Computed values

At the HSE06 level, the (100) face of Pd-Cu-In compound PdCuIn4 (I422, no. 97) (13.2-Å-thick slab) (remark: doubtful: it includes the strain energy of another functional's geometry) shows a surface energy of 0.81 J/m². At the PET-OMat-S (machine-learned potential) level, the (10-10) face of Mg-Cu compound MgCu2 (P63/mmc, no. 194) (4.3-Å-thick slab) shows a surface energy of 1.19 J/m². At the BEEF-vdW level, the (001) face of Y-Co-Pd compound Y4CoPd (C2/c, no. 15) (10.2-Å-thick slab) (remark: doubtful: it includes the strain energy of another functional's geometry) shows a surface energy of 1.11 J/m². According to r²SCAN+D3(BJ)+SOC, the (010) face of KNaPdS2 (potassium sodium palladium sulfide) (Cmc21, no. 36) (16.5-Å-thick slab) (remark: doubtful: it includes the strain energy of another functional's geometry) has a surface energy of 0.73 J/m². At the r²SCAN level, Ca5S4Se (010) (C2/m, no. 12) (6.0-Å-thick slab) shows a surface energy of 1.08 J/m². At the MS-B86bl level, the (0001) face of Pd3AuBi6Sb2 (palladium gold bismuth antimonide) (R-3, no. 148) (4.0-Å-thick slab) (remark: doubtful: it includes the strain energy of another functional's geometry) shows a surface energy of 0.29 J/m². According to PET-OMat-S (machine-learned potential), the (001) surface of TiPdAu2 (Pmmn) (9.9 Å film) has a surface energy of 1.22 J/m². At the MACE-MPA-0 (machine-learned potential) level, the (111) surface of Sc6Sn2N (Fm-3m) (5.1 Å film) shows a surface energy of 0.99 J/m². At the HSE12s level, the (110) face of Sc-Zr-In compound Sc5ZrIn4 (P4/mmm, no. 123) (7.0-Å-thick slab) (remark: doubtful: it includes the strain energy of another functional's geometry) shows a surface energy of 1.13 J/m². According to PET-MAD-S 1.6 (machine-learned potential), the (110) surface of TiPtAu (I4mm) (4.7 Å film) has a surface energy of 1.47 J/m². At the HSE06 level, the (100) face of La-Cu-Ga-Sn compound LaCu2GaSn (P4/nmm, no. 129) (6.6-Å-thick slab) (remark: doubtful: it includes the strain energy of another functional's geometry) shows a surface energy of 1.26 J/m². At the PBEsol level, B4PAsSb2 (11-20) (R3m, no. 160) (3.5-Å-thick slab) shows a surface energy of 1.00 J/m². According to r²SCAN, Bi3LiO4At2 (110) (Amm2, no. 38) (7.9-Å-thick slab) has a surface energy of 0.46 J/m². At the vdW-DF3-opt2 level, the (100) face of VCoNi2Si5 (vanadium cobalt nickel silicide) (Imm2, no. 44) (3.8-Å-thick slab) (remark: doubtful: it includes the strain energy of another functional's geometry) shows a surface energy of 1.88 J/m². According to PBEsol, the (101) face of Pd-Au-In compound PdAuIn4 (P4/mmm, no. 123) (3.7-Å-thick slab) has a surface energy of 0.71 J/m². At the r²SCAN+rVV10 level, the (10-10) face of La3CrAl3Ge2 (lanthanum chromium aluminum germanide) (P-62m, no. 189) (6.2-Å-thick slab) (remark: doubtful: it includes the strain energy of another functional's geometry) shows a surface energy of 1.27 J/m². According to PBEsol, the (11-20) face of AgInSe2 (silver indium selenide) (R3m, no. 160) (4.3-Å-thick slab) has a surface energy of 0.21 J/m². According to LDA, the (100) face of TlInSe (thallium indium selenide) (C2/m, no. 12) (21.6-Å-thick slab) (remark: doubtful: it includes the strain energy of another functional's geometry) has a surface energy of 0.35 J/m². According to PBEsol, the (010) face of Cs2NaVO4 (cesium sodium vanadium oxide) (P21/m, no. 11) (12.3-Å-thick slab) has a surface energy of 0.32 J/m². According to MACE-MPA-0 (machine-learned potential), the (100) surface of Ta4Nb5 (I4/mmm) (4.9 Å film) has a surface energy of 2.46 J/m². According to LDA, the (11-20) surface of CaGeO3 (R-3) (10.3 Å film) (remark: doubtful: it includes the strain energy of another functional's geometry) has a surface energy of 1.15 J/m². At the r²SCAN level, the (100) face of Pd-In compound Pd2In (Pnma, no. 62) (11.3-Å-thick slab) shows a surface energy of 1.26 J/m². According to SevenNet-l3i5 (machine-learned potential), the (100) face of Ta-Nb-Sn compound TaNbSn (I4mm, no. 107) (8.8-Å-thick slab) has a surface energy of 1.51 J/m². According to PBEsol, Fr2TeS2 (110) (Cmc21, no. 36) (19.2-Å-thick slab) has a surface energy of 0.18 J/m².